Task: estimate the GGA-PBEsol result for BiPO4 [Cmcm].
Answer: lowest zone-centre optic mode frequency (negative when imaginary) 12.01 1/cm, mean electronic dielectric constant ε_∞ 4.314 and directionally averaged long-wavelength refractive index 2.077

Q: What does SevenNet-0 (machine-learned potential) give for CaAl2P2 [R-3m]?
A: The lowest zone-centre optic mode frequency (negative when imaginary) is 102.6 1/cm.

Task: estimate the rVV10 result for Hf2PtS5Se [P3m1].
Answer: lowest zone-centre optic mode frequency (negative when imaginary) 21.26 1/cm

Q: What does GGA-PBEsol give for sodium lead iodide (Na2PbI4) [Cmmm] (-1.2% biaxial strain in the (001) plane)?
A: The lowest zone-centre optic mode frequency (negative when imaginary) is 29.67 1/cm, the mean electronic dielectric constant ε_∞ is 4.513 and the directionally averaged long-wavelength refractive index is 2.124.

Q: What does HSE give for Sr4Sc4In3Ga [I4mm] (+2% uniaxial strain along [110])?
A: The lowest zone-centre optic mode frequency (negative when imaginary) is 59.41 1/cm.

Q: What does r²SCAN give for Cu2GaAlSe4 [I-42m]?
A: The lowest zone-centre optic mode frequency (negative when imaginary) is 70.14 1/cm.

Q: What does HSE give for HfZrZnIn intermetallic [I4/mmm] (at 15 GPa)?
A: The lowest zone-centre optic mode frequency (negative when imaginary) is 92.10 1/cm.

Q: What does r²SCAN give for VRu2 intermetallic [Immm] (-1.6% biaxial strain in the (100) plane)?
A: The lowest zone-centre optic mode frequency (negative when imaginary) is 88.73 1/cm.

Task: estimate the SevenNet-l3i5 (machine-learned potential) result for MgCa4O5 [I4/m].
Answer: lowest zone-centre optic mode frequency (negative when imaginary) -113.7 1/cm

Q: What does EAM (force field) give for Ta5Al intermetallic [Cmmm] (remark: doubtful: it relaxed to a cell whose proportions differ from the given one's by over 8%)?
A: The lowest zone-centre optic mode frequency (negative when imaginary) is 64.59 1/cm.

Task: estimate the GGA-PBEsol result for Ca2Co4B4ON [Cmmm] (+1.2% uniaxial strain along [100]).
Answer: lowest zone-centre optic mode frequency (negative when imaginary) 168.6 1/cm

Task: estimate the PET-OMAD-S (machine-learned potential) result for α-GeTe.
Answer: lowest zone-centre optic mode frequency (negative when imaginary) 74.34 1/cm

Task: estimate the HSE result for MgIr2Sn2 [P-3m1] (+1.5% biaxial strain in the (11-20) plane, other dimensions held).
Answer: lowest zone-centre optic mode frequency (negative when imaginary) 75.13 1/cm

Q: What does PET-OMat-S (machine-learned potential) give for hexagonal Gd2O3 [P-3m1] (-3.6% biaxial strain in the (10-10) plane, other dimensions held)?
A: The lowest zone-centre optic mode frequency (negative when imaginary) is 107.8 1/cm.

Task: estimate the GGA-PBEsol result for Si4S7O [P1] (on the lattice of Ge4S7O).
Answer: lowest zone-centre optic mode frequency (negative when imaginary) 49.91 1/cm

Task: estimate the GGA-PBEsol result for ordered Ga0.5Al0.5N [P2/m].
Answer: lowest zone-centre optic mode frequency (negative when imaginary) 152.4 1/cm, κ_l,avg (300 K) 15.21 W m-1 K-1 and κ_l,avg (300 K, no isotope scattering) 15.28 W m-1 K-1

Task: estimate the HSE result for Cs5AuO2Te [P4/mmm].
Answer: lowest zone-centre optic mode frequency (negative when imaginary) 32.91 1/cm

Q: What does BLYP give for Au2AgZn intermetallic [P4/mmm] (at 3 GPa) (remark: doubtful: the pseudopotential, basis or grid may have caused an error)?
A: The lowest zone-centre optic mode frequency (negative when imaginary) is 57.37 1/cm.

Q: What does r²SCAN give for strontium gallium oxide (Sr2GaO4) [I4/mmm]?
A: The lowest zone-centre optic mode frequency (negative when imaginary) is 112.8 1/cm.

Q: What does PET-OMAD-S (machine-learned potential) give for ZrSi2C3 [Imm2] (-1.5% uniaxial strain along [010])?
A: The lowest zone-centre optic mode frequency (negative when imaginary) is 175.0 1/cm.

Task: estimate the GGA-PBEsol result for cadmium tin zinc telluride (CdSnZn2Te4) [I-4] (+1.5% uniaxial strain along [001], other dimensions held).
Answer: lowest zone-centre optic mode frequency (negative when imaginary) 27.73 1/cm

Q: What does GFN1-xTB (tight binding) give for In2AlP2As [I-4m2] (+1.6% biaxial strain in the (001) plane)?
A: The lowest zone-centre optic mode frequency (negative when imaginary) is 34.22 1/cm.

Task: estimate the HSE result for SrLiZn intermetallic [P4/nmm] (remark: doubtful: it relaxed to a cell whose proportions differ from the given one's by over 8%).
Answer: lowest zone-centre optic mode frequency (negative when imaginary) 68.53 1/cm

Task: estimate the r²SCAN+D3(BJ) result for BiInSb2Te6 [Cm].
Answer: lowest zone-centre optic mode frequency (negative when imaginary) 35.27 1/cm

Q: What does MACE-MPA-0 (machine-learned potential) give for Ba2Bi3 intermetallic [Immm] (-2% biaxial strain in the (001) plane)?
A: The lowest zone-centre optic mode frequency (negative when imaginary) is 36.91 1/cm.

Q: What does SG4 give for CaYPd2 [P4/mmm]?
A: The lowest zone-centre optic mode frequency (negative when imaginary) is 92.16 1/cm.

Q: What does r²SCAN give for CuSnBi [F-43m]?
A: The lowest zone-centre optic mode frequency (negative when imaginary) is 73.11 1/cm.

Q: What does r²SCAN give for KTlGeCl6 [F-43m]?
A: The lowest zone-centre optic mode frequency (negative when imaginary) is 25.78 1/cm.

Q: What does r²SCAN+D3(BJ) give for lithium vanadium fluoride (LiVF6) [C2/m] (+2.4% uniaxial strain along [001])?
A: The lowest zone-centre optic mode frequency (negative when imaginary) is -38.87 1/cm, the mean electronic dielectric constant ε_∞ is 2.446 and the directionally averaged long-wavelength refractive index is 1.564.

Q: What does GGA-PBEsol give for In3NAs2 [I-4m2]?
A: The lowest zone-centre optic mode frequency (negative when imaginary) is 39.17 1/cm.

Q: What does PET-OMAD-S (machine-learned potential) give for Cd5ZnSSe5 [R3] (+1% biaxial strain in the (0001) plane)?
A: The lowest zone-centre optic mode frequency (negative when imaginary) is 36.16 1/cm.

Q: What does HSE give for aluminum tantalum carbide (Al2TaC3) [P-3m1]?
A: The lowest zone-centre optic mode frequency (negative when imaginary) is 45.46 1/cm.